DFT results

formula  theory  result  measured
monoclinic niobium pentoxide (100) on tetragonal Ba$_{2}$ZrO$_{4}$(110)  r²SCAN+rVV10 with HSE06 band edges  VBO (Nb$_{2}$O$_{5}$ relative to Ba$_{2}$ZrO$_{4}$) -0.532 eV; CBO (Nb$_{2}$O$_{5}$ relative to Ba$_{2}$ZrO$_{4}$) -1.04 eV  -
trigonal CaCd$_{2}$P$_{2}$(10-11) on tetragonal silver aluminum selenide (110)  r²SCAN+rVV10 with HSE06 band edges  VBO (CaCd$_{2}$P$_{2}$ relative to AgAlSe$_{2}$) 0.551 eV; CBO (CaCd$_{2}$P$_{2}$ relative to AgAlSe$_{2}$) -0.143 eV  -
orthorhombic thallium fluoride (100) on B1 cadmium oxide (100)  r²SCAN+rVV10 with HSE06 band edges  VBO (TlF relative to CdO) -0.401 eV; CBO (TlF relative to CdO) 2.22 eV  -
cubic strontium oxide (100) on cubic magnesium sulfide (100)  r²SCAN+rVV10 with HSE06 band edges  VBO (SrO relative to MgS) -1.99 eV; CBO (SrO relative to MgS) -1.05 eV  -
rhombohedral aluminum fluoride (01-12) on orthorhombic dicalcium germanide (001)  r²SCAN+rVV10 with HSE06 band edges  VBO (AlF$_{3}$ relative to Ca$_{2}$Ge) -8.04 eV; CBO (AlF$_{3}$ relative to Ca$_{2}$Ge) 2.01 eV  -
hexagonal tungsten disulfide (0001) on monoclinic zinc pyrovanadate (110)  r²SCAN+rVV10 with HSE06 band edges  VBO (WS$_{2}$ relative to Zn$_{2}$V$_{2}$O$_{7}$) 2.69 eV; CBO (WS$_{2}$ relative to Zn$_{2}$V$_{2}$O$_{7}$) 0.738 eV  -
cubic zinc selenide (110) on cubic thorium dioxide (110), lattice match 3  r²SCAN+rVV10 with HSE06 band edges  VBO (ZnSe relative to ThO$_{2}$) 1.38 eV; CBO (ZnSe relative to ThO$_{2}$) -2.31 eV  -
Pnma Ca2Ge(011) on I41/amd TiO2(101)  r²SCAN+rVV10 with HSE06 band edges  VBO (Ca$_{2}$Ge relative to TiO$_{2}$) 2.95 eV; CBO (Ca$_{2}$Ge relative to TiO$_{2}$) 0.0496 eV  -
cubic potassium magnesium fluoride (100) on cubic silicon(110), lattice match 3  r²SCAN+rVV10 with HSE06 band edges  VBO (KMgF$_{3}$ relative to Si) -5.32 eV; CBO (KMgF$_{3}$ relative to Si) 3.36 eV  -
tetragonal lanthanum oxybromide (001) on tetragonal Ba$_{2}$ZrO$_{4}$(001)  r²SCAN+rVV10 with HSE06 band edges  VBO (LaOBr relative to Ba$_{2}$ZrO$_{4}$) -2.69 eV; CBO (LaOBr relative to Ba$_{2}$ZrO$_{4}$) -2.28 eV  -
t-HfO$_{2}$(100) on cubic barium stannate (110), lattice match 2  r²SCAN+rVV10 with HSE06 band edges  VBO (HfO$_{2}$ relative to BaSnO$_{3}$) 0.153 eV; CBO (HfO$_{2}$ relative to BaSnO$_{3}$) 3.87 eV  -
tetragonal Si$_{3}$Ge(110) [diamond structure (100)] on cubic silicon(110), lattice match 3  r²SCAN+rVV10 with HSE06 band edges  VBO (Si$_{3}$Ge relative to Si) -0.0771 eV; CBO (Si$_{3}$Ge relative to Si) -0.368 eV  the interface of Si with Si0.75Ge0.25: valence band offset 180 meV, or 0.18 eV (Si0.75Ge0.25's edge is the higher, film, strained, on unstrained Si (y = 0), error 60 meV, in situ x-ray photoemission), conduction band offset 20 meV (Si0.75Ge0.25's edge is the higher, film, SiGe compressively strained on unstrained Si, type II, heavily doped, uncertainty at least 60 meV, X-ray photoelectron spectroscopy)